With GGA-PBEsol, we obtain for Cu2 O3 Sr1 (Cmmm, orthorhombic) (P = 15 GPa) (remark: doubtful) a shortest distance from Cu to its first shell of neighbours of 1.855 Å.